First-principles data

## α-HAlO2(0 1 0), 7.1 Å thick film
PBE results
electron affinity (EA): 2.6 eV

## 3C-SiC, P-on-C substitution, site fraction 1/16
SevenNet-l3i5 (machine-learned potential) results
substitutional energy: 1.1 eV

## Pb4Zn2SeTe5 in #6
PBE results
computed largest spacing between adjacent energy levels near the Fermi level: 0.562 eV
computed E_LUMO − E_HOMO: 0.562 eV

## Sb2SeTe2 in R3m, sheet, 3 layers
PBE+D3(BJ) results
cleavage energy: 0.5 J/m2

## ZnO(1 0 0) in #136, 5.5 Å thick film
LDA results
ionization potential (IP): 5.7 eV
measured: ZnO (P63mc): ionisation energy = 7.82 eV (photoemission threshold)

## PbHg2SeTe2 in #8
PET-MAD-S 1.6 (machine-learned potential) results
enthalpy of formation: -0.3 eV atom⁻¹

## Al7P3Sb3As in #1
PET-OMat-S (machine-learned potential) results
arithmetic mean of the Voigt and Reuss shear moduli: 36.92 GPa
aggregate Young's modulus Y (VRH): 92.93 GPa
maximum zone-centre phonon frequency ω_max of the modelled cell: 403.7 cm^-1
ΔE_mix vs. C2 Al7P3As4 and C2 Al7P3Sb4: 4.558 meV atom⁻¹

## GeSb2Te4 in #166, Ga-on-Ge substitution, site fraction 1/4
r2SCAN results
unit-cell edge length a: 4.287 Å
unit cell dimension c: 39.26 Å
average distance from the dopant site to its 6 nearest neighbors: 2.922 Å
change in average atomic volume: -0.383 %